[r2SCAN+rVV10] Ge7MoTe16 (I-4): G = 12 GPa, elastic modulus = 30 GPa
[r2SCAN+rVV10] Pt3Bi4S2 (P31m): G = 20 GPa, elastic modulus = 55 GPa
[r2SCAN+rVV10] Hg19As10Br18 (P-1, triclinic): G = 12 GPa, elastic modulus = 33 GPa
[r2SCAN+rVV10] Cr2Rh3 (I4/mmm, tetragonal): G = 123 GPa, elastic modulus = 309 GPa
[DFT-PBEsol] CsCl-type ScAg: G = 34 GPa, elastic modulus = 91 GPa
[DFT-r2SCAN] ScAlSi (Cmcm, orthorhombic): G = 73 GPa, elastic modulus = 177 GPa
[DFT-r2SCAN] ScMg2Ag (Fm-3m, cubic): G = 33 GPa, elastic modulus = 82 GPa
[DFT-r2SCAN] YAlSe3 (Pm, monoclinic): G = 18 GPa, elastic modulus = 45 GPa
[DFT-r2SCAN] NiCu5 (P-3m1): G = 65 GPa, elastic modulus = 174 GPa
[DFT-r2SCAN] CsFe2S3 (Cmcm, orthorhombic): G = 11 GPa, elastic modulus = 26 GPa
[r2SCAN+rVV10] HgBi2 (P-3m1, trigonal): G = 12 GPa, elastic modulus = 30 GPa
[r2SCAN+rVV10] CdSnGeAsP (P1): G = 31 GPa, elastic modulus = 81 GPa
[r2SCAN+rVV10] Bi14PdBr16 (P-1): G = 6 GPa, elastic modulus = 17 GPa
[r2SCAN+rVV10] Sr(N3)2 (Fddd): G = 20 GPa, elastic modulus = 52 GPa
[DFT-r2SCAN] CdTi2O5 (Cmcm, orthorhombic): G = 52 GPa, elastic modulus = 142 GPa
[r2SCAN+rVV10] CuHg3Cd8Te12 (P1, triclinic): G = 12 GPa, elastic modulus = 32 GPa
[DFT-r2SCAN] Ti2TaO6 (P-31m, trigonal): G = 134 GPa, elastic modulus = 339 GPa
[r2SCAN+rVV10] Na3Y(CO3)3 (Ama2, orthorhombic): G = 35 GPa, elastic modulus = 91 GPa
[r2SCAN+rVV10] BaZnBi2 (I4/mmm): G = 23 GPa, elastic modulus = 57 GPa
[DFT-r2SCAN] LuScTa2O8 (P2, monoclinic): G = 68 GPa, elastic modulus = 180 GPa
[DFT-r2SCAN] NaLa4Te5 (Immm, orthorhombic): G = 24 GPa, elastic modulus = 61 GPa
[DFT-r2SCAN] CdBeS2 (Pna21, orthorhombic): G = 35 GPa, elastic modulus = 90 GPa
[DFT-r2SCAN] ScGa7N8 (Cm, monoclinic): G = 95 GPa, elastic modulus = 244 GPa
[DFT-r2SCAN] MnPd5Si (P4/mmm, tetragonal): G = 63 GPa, elastic modulus = 167 GPa
[r2SCAN+rVV10] Pd3S2 (R32, rhombohedral): G = 34 GPa, elastic modulus = 94 GPa
[r2SCAN+U] Cu20GeO12(AsO4)7 (P1, triclinic): G = 46 GPa, elastic modulus = 118 GPa
[DFT-r2SCAN] CsV4S8 (C2): G = 12 GPa, elastic modulus = 31 GPa
[DFT-r2SCAN] Ca47CrSn16O16 (I4/mmm, tetragonal): G = 49 GPa, elastic modulus = 115 GPa
[DFT-r2SCAN] LuNiRu (Imma, orthorhombic): G = 59 GPa, elastic modulus = 159 GPa
[DFT-r2SCAN] AgGa5Se4S4 (P-42m, tetragonal): G = 20 GPa, elastic modulus = 53 GPa
[DFT-r2SCAN] MoPt15B16 (Cm, monoclinic): G = 67 GPa, elastic modulus = 181 GPa
[DFT-r2SCAN] K2ZnGeO4 (Pca21, orthorhombic): G = 27 GPa, elastic modulus = 71 GPa